Compound  Symmetry  System  Method  Remark  Result
CeFeRhSi2  I-4m2  57Fe Mössbauer spectrum  r²SCAN  -  isomer shift at Fe nuclei relative to bcc Fe 0.23 mm/s
La₃CSe₂  Fddd, #70  -  HSE06  -  theoretical band-gap energy 0.00 eV
Rb5OIBr2  Immm  -  r²SCAN+rVV10  -  I NQCC (absolute value) 60.4 MHz; highest NQR transition frequency for I 17.8 MHz; Br-site Vzz -1.45 ×10²¹ V/m²; quadrupole asymmetry parameter for bromine 0.88; Br NQCC (absolute value) 10.8 MHz; highest NQR transition frequency for Br 6.05 MHz
Ba2Pd6PtSi  C2/m  -  r²SCAN  -  Drude plasma frequency 2.40 eV; root mean square (RMS) electron velocity on the Fermi surface 4.25 ×10⁵ m/s; bulk resistivity × electron mean free path 39.1 ×10⁻¹⁶ Ω m²; minimum plasma frequency 2.05 eV; plasma frequency along the direction where it is highest 2.63 eV; ρλ product along the best axis 32.7 ×10⁻¹⁶ Ω m²
Ga₂Rh₃W  P4/mmm, #123  -  r²SCAN  -  C11 431 GPa; C12 124 GPa; C13 208 GPa; C33 281 GPa; C44 132 GPa; C66 93.4 GPa
HfNi7As2  I4/mmm  -  r²SCAN  -  net μ_spin (SOC) 0.72 μB per formula unit
In6Ga7  R-3m  -  r²SCAN  -  volume-normalised absorption cross-section of a small spherical particle in water over 400–700 nm 2.6 μm²/μm³; volume-normalised absorption cross-section of a small spherical particle in water over 700–1350 nm 0.67 μm²/μm³
BeSe  P4/nmm  -  r²SCAN+rVV10  -  density-of-states mass of conduction electrons 0.50 m₀; effective density of states at the conduction band edge at room temperature 8.9e+18 per cm³; energy distance from the lowest conduction band to the next 1.08 eV; effective hole mass 0.66 m₀; hole DOS mass mdh 1.9 m₀; Nv at room temperature 6.6e+19 per cm³
ScY₂Na₃O₆  C2/m, #12  -  r²SCAN  -  nearest-neighbour bond length d(Sc–O) 2.16 Å; nearest-neighbour bond length d(Y–O) 2.27 Å; nearest-neighbour bond length d(Na–O) 2.42 Å
AgGeCl3  R3c  -  r²SCAN+rVV10  -  heat of formation -0.81 eV atom⁻¹
Zr4CuAl  I422  -  r²SCAN  -  mean Zr Bader volume 19.6 Å^3; mean Cu Bader volume 21.5 Å^3; mean Al Bader volume 18.7 Å^3
Mn₅CoS₈  F4̄3m, #216  -  r²SCAN  -  nearest-neighbour bond length d(Co–S) 2.26 Å; nearest-neighbour bond length d(Mn–S) 2.33 Å
In₃Pt₂PdLa₃  P6̄2m, #189  -  r²SCAN  -  atomic volume 24.1 Å³ per atom
TiTaP₃O₁₂  R3c, #161  -  r²SCAN  -  distance to the convex hull 0.0 meV per atom; cohesive energy per atom 6.10 eV atom⁻¹; mass per unit volume 3.61 g cm⁻³; energy of formation including the spin-orbit interaction -2.755 eV atom⁻¹
ZrMn₂Se₄  P4₁22, #91  -  r²SCAN  -  electron effective mass m* 0.40 m₀
PdRu₃Zr₄  Pmmm, #47  -  r²SCAN  -  interband contribution to ε2 at 0.5 eV 58; interband contribution to ε2 at 0.75 eV 47; interband contribution to ε2 at 1 eV 35; interband contribution to ε2 at 1.25 eV 26; interband contribution to ε2 at 1.5 eV 23; interband contribution to ε2 at 2 eV 18
In₂Hf₅  C2/m, #12  -  r²SCAN  -  number of electrons per f.u. not assigned to any atom 0.19
Ag₂CaGeSe₄  I222, #23  -  r²SCAN+rVV10  -  bulk/shear modulus ratio 3.75; longitudinal sound velocity 3.19 km s⁻¹; sound velocity vT (shear mode) 1.42 km s⁻¹; average speed of sound 1.60 km s⁻¹; Debye temp. 164 K; κL,min 0.40 W m-1 K-1
K2NaLiSe2  Ibam  -  r²SCAN+rVV10  -  distance to the convex hull 17 meV per atom; cohesive energy per atom 3.02 eV atom⁻¹; mass per unit volume 2.82 g cm⁻³
Ba4InNb3O12  Im-3m  -  r²SCAN  -  Nb magnetic moment 0.31 μ_B
MnYBaO₄  Pnma, #62  -  r²SCAN+U  -  splitting between the top valence band and the next same-spin band 0.00 eV
ScRuSn  Cmcm  -  r²SCAN  -  wavelength at the reflectance minimum 390 nm; R_min at the reflectivity dip 47 %
W₂AlTlO₈  P3̄m1, #164  -  r²SCAN  -  mean Tl Bader volume 28.0 Å^3; mean Al Bader volume 3.2 Å^3; mean W Bader volume 12.0 Å^3; mean O Bader volume 17.2 Å^3
La4Ni2Pd5  P2/m  -  r²SCAN  -  interband contribution to ε2 at 3 eV 14; interband contribution to ε2 at 5 eV 8.0
WSc₆Te₂  P6̄2m, #189  -  r²SCAN  metallic, and in good metals electrons carry most of the heat  bulk/shear modulus ratio 1.72; longitudinal sound velocity 4.59 km s⁻¹; sound velocity vT (shear mode) 2.63 km s⁻¹; average speed of sound 2.92 km s⁻¹; Debye temp. 306 K; κL,min 0.68 W m-1 K-1
Bi₂Y₂Sr₂P  I4/mmm, #139  -  r²SCAN+rVV10  -  average Sr Bader charge 1.39 e; average Y Bader charge 1.63 e; average Bi Bader charge -1.95 e; average P Bader charge -2.14 e
AuPd₄Nb  C2/m, #12  -  r²SCAN  -  heat of formation -0.27 eV atom⁻¹
Ga₄MnY  Pmma, #51  -  r²SCAN  -  nearest-neighbour bond length d(Mn–Ga) 2.37 Å; nearest-neighbour bond length d(Y–Ga) 2.98 Å
Ag₅La₄Sr  P4/mmm, #123  -  r²SCAN  -  interband contribution to ε2 at 3 eV 6.9; interband contribution to ε2 at 5 eV 5.1
La2Ru5Ga9  I4/mmm  -  r²SCAN  -  real relative permittivity (n² − k²) at 633 nm 7.4; imaginary part of the dielectric constant at a wavelength of 633 nm 20
Au₄Y₃La₃  Amm2, #38  -  r²SCAN  -  (ρλ)_max (worst transport axis) 41.9 ×10⁻¹⁶ Ω m²; charge-current spin polarization Pj -6 %
Hf6FePt2  Amm2  -  r²SCAN  -  Fermi-level density of states 0.86 per eV per atom